- gas-phase reaction Ni(tmeda)Cl2 → Ni(CH3N(CH2)CH2CH2N(CH3)CH3)Cl + HCl, tmeda: tetramethylethylenediamine: rev-vdW-DF2//PBE0-D3(BJ) (remark: the same calculation in ωB97M-V missed its lab check on main-group barriers; the saddle lies below the separated products; a bond opens before this saddle, over an unknown barrier) transition-state enthalpy relative to reactants at 298 K, one step 155.5 kJ mol⁻¹
- reaction Mo((CH3)3CN)2(N(CH3)2)2* → Mo((CH3)3CN)2(CH3NCH2)(N(CH3)2)* + H* on Mo(110) precovered with 9.1 NH per nm², 1.75 nm² of surface per periodic cell: harmonic transition-state theory on r2SCAN+rVV10//rev-vdW-DF2 (remark: the same calculation in rev-vdW-DF2 missed its lab check on clean surfaces' barriers; it may split as it lands; the layer rearranges into a higher form than its reference, and a lower one may exist; may be too fast, as any rise to the separated fragments isn't counted) log₁₀ of the forward rate constant kf (s⁻¹) at 200 °C 2.4, log₁₀ of the forward rate constant kf (s⁻¹) at 300 °C 3.0, log₁₀ of the forward rate constant kf (s⁻¹) at 400 °C 3.4
- amorphous In-Zn oxide (In:Zn = 1:1), O atom (bonded to 1 In and 3 Zn; 2.97 Å from the defect) at an O vacancy (charge 0; the missing O was bonded to 4 In; nearest metals In at 1.7 Å, In at 2.2 Å, In at 2.3 Å, In at 2.6 Å and Zn at 3.1 Å): r2SCAN (remark: such values missed their lab check; a learned potential made the glass; includes a lasting rearrangement of the glass) NQCC C_Q for ¹⁷O 3.04 MHz, asymmetry parameter of the nuclear quadrupole interaction 0.62
- tungsten (W) (Im-3m), lattice vacancy, enlarged supercell, N = 250 sites: RPBE (remark: the same calculation in r2SCAN missed its lab check on diffusion in compounds, but not in pure metals) migration energy barrier 1.67 eV
- Ti-doped monoclinic HfO2 (P21/c) with 12.5% of cation sites substituted, cell and ions relaxed to zero stress, single Hf28Ti4O64 SQS cell: PBEsol mean static dielectric constant at fixed strain 20.6, lowest principal low-frequency permittivity at constant strain, electronic plus ionic 16.1, intermediate principal value of the clamped static dielectric tensor 21.6, largest eigenvalue of the static dielectric tensor at fixed strain 24.0
- 5 Ir atoms clustered on an α-cristobalite SiO2(101) surface having 4.9 single surface hydroxyls (one OH per Si) per nm², unreacted with the surface: PBEsol (remark: the same calculation in r2SCAN+rVV10 missed its lab check; may include a change of the surface itself; rests on an intact structure that is metastable against reacting with the surface; the flat form isn't level) energy of the heaped or upright form less the flat-lying form 0.07 eV
- third transition state in the aqueous cleavage of the Si-O bond of SiF3-OSi(OH)3 (a cluster model of SiO2) by acid hydrolysis with H3O⁺, 3 further explicit waters, etchant at 1 mol/L, associative path; at this point: H transfer: ωB97M-V/SMD//B3LYP-D4 Wiberg bond index of the Si–O bond to the leaving group 0.43, IAO charge on the central Si atom 2.04 e, IAO charge on the leaving O -0.90 e
- Cd3In (Pm-3m), after r2SCAN structural relaxation: PBEsol (remark: the lattice has imaginary phonons at 295 K in one or more functionals) ⟨vF⟩ 15.0 ×10⁵ m/s